We ran rev-vdW-DF2 on Li (I4/mmm) and found that its electronic density of states near the Fermi level (within about 0.2 eV) is 0.498 states/eV per atom, its average Fermi velocity is 7.947 10⁵ m/s, its shear modulus (VRH average) is 5.85 GPa, its VRH Young's modulus is 15.38 GPa, its elastic constant C11 is 26.38 GPa and its elastic constant C12 is 2.69 GPa. Experiment gives Li (phase not stated) a shear modulus of 4.24 GPa (83 K) and a Young's modulus of 11.47 GPa (83 K).
We ran HSE on Cd2GaBiO6 (No. 146) and found that its mean atomic volume is 12.2 Å³ per atom.